DFT results

Crystal  Symmetry  Functional  Real relative permittivity (n² − k²) at 633 nm  Imaginary dielectric function ε2(633 nm)
YZr2InN  P4/mmm, tetragonal  r2SCAN  9.6  20
Sr4AgAu3  Pmm2  r2SCAN  -5.4  7.7